Simulation summary

AgCsF3 (space group I4/mcm, no. 140), (001) plane strained biaxially by +0.8% by WC => N(E) within ~0.2 eV of EF 0.217 states/eV per atom, strain-induced change in total energy -0.044 meV atom⁻¹, direction-averaged in-plane stress σip (positive for tension) 0.357 GPa
W2TaZrSi8 (space group C222, no. 21) by GGA-PBE => N(E) within ~0.4 eV of EF 0.333 states/eV per atom
ordered Ga0.5Al0.5Sb (space group Cm, no. 8) by rSCAN (remark: doubtful: it includes the strain energy of another functional's geometry) => ΔHf -0.2 eV per atom
InScAl2Sb4 (space group Pmm2) by PET-OMAD-S (machine-learned potential) => VRH shear modulus G 13.71 GPa, polycrystalline Young's modulus (Hill) 37.46 GPa
Pb2SeCTe5 (space group P3m1, no. 156) by rVV10 => ΔHf 0.4 eV per atom
HfSiO4 (space group P-3m1) by r²SCAN => calculated smallest direct gap 4.344 eV
CaPbSe2 (space group R-3m) by DFT-LDA => Debye characteristic temperature from elastic data 253.1 K
anti-Ruddlesden-Popper Ca4Sb2O (space group I4/mmm, no. 139) by GGA-PBE (remark: doubtful) => static k value 36
Cr2V4O11 (space group C2/m) by PBE+U => a-axis length 14.70 Å, b 3.547 Å, c-axis lattice parameter 10.07 Å, conventional unit-cell parameter β 131.0 °
MoTiS4 (space group P-6m2, no. 187), at 6 GPa by optB88-vdW => Fermi-level density of states 0.295 states/eV per atom
Zr3TiS8, sheet, on the lattice of HfZr3S8 by r²SCAN => effective mass of electrons 0.64 m_0
ZnSn2S2Se (space group Imm2, no. 44) by PET-OMat-S (machine-learned potential) (remark: without LO-TO splitting) => maximum zone-center phonon frequency (no LO-TO splitting) 240 cm-1